CF3CO on Ru(0001) was studied in rev-vdW-DF2 (remark: this method missed its lab check), where its ΔEf [H2O(g)/CH4(g)/HF(g)/H2(g) reference] equals 3.48 eV.

F_i in a melt-quenched a-InGaZnO4 model, dT/dt = -3 K/ps during the quench (site average, EF at the conduction-band edge, referenced to ½F2) was studied in DD-PBE0 (remark: a learned potential made the glass; not checked against measurements), where its formation energy in charge state -1 equals -3.44 eV.

Within RPBE//rev-vdW-DF2, BHCl adsorbed on Mo(321) (remark: the same calculation in rev-vdW-DF2 missed its lab check; some starts fell apart, so it may be short-lived) is found to have a ΔEf (vs. BH3(g), HCl(g), H2(g)) of -2.34 eV.